## Sb on Zr's site in amorphous Ni50Zr50, mean over sites
PBEsol on r²SCAN geometries results
remark: not checked against measurements; a learned potential made the glass; only 2 sites gave a value; sites were chosen for an easy hop of the host's atom
binding energy to a neighbouring Zr vacancy (positive if they attract): 0.06 eV
barrier to hop into a neighbouring Zr vacancy: 0.34 eV

## In on Zr's site in amorphous Cu50Zr50, mean over sites
PBEsol on r²SCAN geometries results
remark: not checked against measurements; a learned potential made the glass; only 1 site gave a value; sites were chosen for an easy hop of the host's atom
binding energy to a neighbouring Zr vacancy (positive if they attract): -0.06 eV
barrier to hop into a neighbouring Zr vacancy: 0.46 eV

## Pt substituted at the Zr position in non-crystalline Zr41Si11N48, averaged over the different sites
r2SCAN results
remark: not checked against measurements; a learned potential made the glass; some hops differ from the host atom's; only 1 site gave a value; sites were chosen for an easy hop of the host's atom
binding energy to a neighbouring Zr vacancy (positive if they attract): -1.03 eV
activation energy of the vacancy hop relative to Zr's own (barrier difference less binding): -0.80 eV